tetragonal InZn2YMg in I-4m2 was studied in GGA-PBEsol (remark: without LO-TO splitting), where its highest optical phonon frequency at Γ equals 264 cm^-1.

orthorhombic GaInO3 in Cmc21 was studied in HSE06+D3(BJ) (remark: without LO-TO splitting), where its highest optical phonon frequency at Γ equals 742 cm^-1.

Within rVV10, monoclinic Sb4O2S2TeSe in Cm (uniaxial [010] strain of -2%) (remark: without LO-TO splitting) is found to have a highest optical phonon frequency at Γ of 562 cm^-1.

rhombohedral ZnYPO in R-3m (+6.75% [1-100]/[11-20] shear strain) was studied in r²SCAN (remark: without LO-TO splitting), where its highest optical phonon frequency at Γ equals 469 cm^-1.